Computed values

PBEsol ΔSCF on r2SCAN+rVV10 geometries run on monoclinic HfO₂(1̄11) hydroxylated to 2.3 bridged and 2.3 terminal OH groups/nm², surface O atom (bonded to 2 Hf, and to Ge of the adsorbate; 0.7 Å below the adsorbate-free surface's top heavy atom) beside reacted GeCl4 (split into Cl3Ge (on Hf and O) and Cl (on Hf)), coverage 0.76 per nm² (remark: its lab check passed, but had no case like this; other products may be lower) finished: O 1s core-level binding energy (CLBE, from the surface's pre-adsorption vacuum level, aligned to one measured peak) = 535.52 eV, O 1s binding energy shift relative to the substrate peak = 0.17 eV